Simulation summary

Within DFT-r2SCAN, PtAuAl2 [P4mm] is found to have an elastic tensor component C11 of 175 GPa, an elastic tensor component C12 of 141 GPa, an elastic tensor component C13 of 104 GPa, an elastic tensor component C33 of 296 GPa, an elastic tensor component C44 of 83.0 GPa and an elastic tensor component C66 of 87.0 GPa. Within DFT-r2SCAN, PdCu4 [I4/m] is found to have an elastic tensor component C11 of 222 GPa, an elastic tensor component C12 of 129 GPa, an elastic tensor component C13 of 152 GPa, an elastic tensor component C33 of 201 GPa, an elastic tensor component C44 of 80.1 GPa and an elastic tensor component C66 of 57.6 GPa.